Calculated properties

* thermal ALD of copper on Cu(111) from Cu(hexafluoroacetylacetonate)(1,5-cyclooctadiene) with NH3 as co-reactant, doses: 10 Pa for 2 s then 100 Pa for 10 s, with 5 s purges, cod: 1,5-cyclooctadiene, hfac: hexafluoroacetylacetonate: a mean-field microkinetic model on optB88-vdW//rev-vdW-DF2 (worse than guessing on published processes) (remark: this model missed its lab check; the precursor already loosens a ligand as it lands; the model has no sink for the precursor's carbon, so any that stays limits growth; saturation is unsure, as dense layers rebuild the surface; self-limited growth, with solid C favoured; growth that counts as self-limited may still rise with the dose) net GPC (Cu, 300 °C) 0.47 atoms/nm²